When the reaction Ti(CH3)Cl3* → Ti(CH2)Cl3* + H* on Al-terminated γ-TiAl(110) precovered with 8.8 CH3 per nm² (1.37 nm² surface supercell) is calculated with RPBE//rev-vdW-DF2 (remark: the layer has a lower arrangement that the search missed; the surface itself rearranges; the search may have missed a lower arrangement of the layer; may include a further rebuilding of the surface; the layer is metastable; only an estimate, as no saddle converged), the change in transition-state energy from the clean surface, with both energies relative to the gas is 2.77 eV.
We ran harmonic transition-state theory on rev-vdW-DF2 on the reaction Ru(acac)2(CO)2* + H* → Ru(acac)(CO)2* + Hacac* on Ru(0001) (Hacac: acetylacetone (enol), acac: acetylacetonate) (remark: this method missed its lab check on barriers; a ligand is bound by another atom than usual; a lower path, on which other bonds change too, may exist; an H atom lies under the surface at this top, so a lower path may exist; only an estimate, as no saddle converged) and found that its base-10 logarithm of the per-site reverse rate constant in s⁻¹ at 300 °C and unit coverages is -3.7.
We ran ωB97X-D3(BJ) on the protolytic elimination of CH₄ from Al(CH₃)₃ + CH₃CH₂OH to form Al(CH₃CH₂O)(CH₃)₂ in the gas phase and found that its length of the newly formed Al–O bond in the first product is 1.70 angstrom, its Mayer bond order (MBO) of the newly formed Al–O bond in the first product is 1.14, its Hirshfeld charge of Al in the first product is 0.61 e, its d(H–C) of the new bond in the second product is 1.10 angstrom and its MBO of the newly formed H–C bond in product 2 is 1.00.
We ran DD-r2SCAN on the complex formed by P on the C site and Sc on the Si site in 4H-carborundum (on the quasi-cubic site of C and the quasi-cubic site of Si, net spin 1 μB at charge +1 and 0 μB at charge 0) and found that its total mass-weighted distortion ΔQ (+1/0) is 0.96 amu^½ Å and its ΔR_max between charge states +1 and 0 is 0.11 angstrom.
We ran r2SCAN ΔSCF on r2SCAN+rVV10 geometries on an N atom (in C8H25N4Ti; bonded to 2 C and Ti; one of 3 alike) of reacted Ti(NMe2)4 (turned into C8H25N4Ti (with H from the slab, on O)) on (0001) surface of β-Si₃N₄ with OH and NH coverages of 6.0 and 6.0 nm⁻² (coverage = 0.67/nm2) (remark: not checked against measurements; the surface is metastable, as it has a lower form; other products may be lower) and found that its N 1s core-level shift with respect to N bound to 2 C and Ti in gaseous Ti(NMe2)4 is 0.07 eV, its initial-state part of the N 1s shift (relative to N bonded to 2 C and Ti in gaseous Ti(NMe2)4) is 0.99 eV and its final-state (screening) part of the N 1s shift (relative to N bonded to 2 C and Ti in gaseous Ti(NMe2)4) is -0.92 eV.
We ran r2SCAN-D4/SMD//B3LYP-D4 on hydrolysis of the Ge–Si bond in the SiGe cluster model GeH₂(SiH₃)-SiH₃ by H2O in aqueous solution (no additional explicit H2O molecules, 1 mol/L etchant, direct route without an adduct) (remark: this method missed its lab check; ωB97M-V's barriers for Ge and SiGe are far above those from measured etch rates) and found that its ΔG‡(25 °C, largest rise from reactants or any earlier minimum) is 210.3 kJ/mol and its log₁₀(k_TST/s⁻¹) per bond (pure H₂O, 25 °C) is -24.1.
When germanium dangling bond with two Ge neighbors and one O neighbor, near the interface between Ge(001) and HfO₂ (0.4 Å into the Ge from interface 2, the lower (001) face of Ge against HfO2, total charge +1, reaction: Ge-H → bare Ge + H in a nearby bond) is calculated with DFT-HSE06 (remark: one path at one site in one model; a carrier stays in the bands, so the reacting atoms have another charge; not checked against measurements), the energy difference between final and initial states, E_f − Ei is 1.20 eV.
When Se on the O site in monoclinic gallia (O site with Ga coordination number 3 and average bond distance 1.91 Å, supercell moment 1 μB for charge +3, 0 μB for charge +2) is calculated with DFT-HSE06 (remark: one charge is never the lowest (negative U); the host also self-traps holes; such barriers missed their lab check, and real ones can be far lower), the classical hole capture barrier at charge +2 from the configuration coordinate diagram is 0.02 eV and the Marcus barrier for valence-band hole capture by the +2 charge state is 0.03 eV.